DFT results

| Formula | Case | Method | Remark | Log10 of the rate of crossing the barrier in s⁻¹ (from the gas at 1 Torr, per free site, 25 °C) | Log10 of the rate of crossing the barrier in s⁻¹ (from the gas at 1 Torr, per free site, 250 °C) | Log10 of the rate of crossing the barrier in s⁻¹ (from the gas at 1 Torr, per free site, 600 °C) | Log10 of the rate constant of crossing the barrier in s⁻¹ (from the adsorbed state, 25 °C) | Log10 of the rate constant of crossing the barrier in s⁻¹ (from the adsorbed state, 250 °C) | Log10 of the rate constant of crossing the barrier in s⁻¹ (from the adsorbed state, 600 °C) |
|---|---|---|---|---|---|---|---|---|---|
| Si(100)-(2×1) surface with every surface dimer terminated by one H per atom | etch step H2O2(g) → H2O (near the surface, with no covalent bond to it) + O (on its neighbour Si and the site's own Si), with the surface's Si-Si (the named bond) parted (the first reaction of H2O2 near the Si-Si back bond of (*Si)2(*SiH)SiF), A = 1.18 nm² per surface cell | transition-state theory on HSE06-D3(BJ)//r2SCAN+rVV10 | r2SCAN+rVV10 missed its lab check on barriers; another bond may react more easily | -9.0 | -4.4 | -1.7 | -3.6 | 3.1 | 6.7 |